| compound | system | method | remark | electric quadrupole interaction constant C_Q(⁶⁷Zn) [MHz] |
|---|---|---|---|---|
| amorphous InGaZnO4 of low density (5.53 g/cm³) | Zn atom (bonded to 3 O and 1 H; to 4 O without the defect; 1.72 Å from the defect) at an O vacancy holding one H (charge -1; as H on metal; the missing O was bonded to 1 In, 1 Ga and 2 Zn; nearest metals Ga at 1.9 Å, Zn at 2.0 Å, In at 2.2 Å, Zn at 2.7 Å and Ga at 3.5 Å) | HSE06 on r2SCAN geometries | such values missed their lab check; a learned potential made the glass; it may ionize in a larger cell; metals trap two of the electrons, and in HSE06 such forms are almost never as stable as charge +1; the sign means little, as η is near 1 | 17.3 |